DFT results

r2SCAN+rVV10 run on tetragonal zirconium oxide sulfide (P4/nmm) finished: density = 5.64 g/cm³, cohesive energy (E_coh) = 6.81 eV/atom [measured: ZrOS (phase not stated): density = 4.87 g/cm³]
DFT (r2SCAN) run on Dy2NiAs2 (R-3m) finished: density = 8.68 g/cm³, decomposition energy (negative if stable) = 24 meV atom⁻¹, total density of states (TDOS) at E_F = 0.18 per eV per atom